Computed values

| Crystal | Case | Method | Remark | ¹⁷O C_Q [MHz] | EFG tensor asymmetry |
|---|---|---|---|---|---|
| non-crystalline InGaZnO4 formed by cooling at 270 kelvin per picosecond | O atom (bonded to 1 In and 2 Ga; 2.85 Å from the defect) at an O vacancy (charge 0; the missing O was bonded to 1 In and 2 Ga; nearest metals Ga at 1.4 Å, Ga at 1.5 Å, In at 2.3 Å, In at 3.3 Å and In at 3.7 Å) | r²SCAN | such values missed their lab check; a learned potential made the glass; includes a lasting rearrangement of the glass | 4.77 | 0.45 |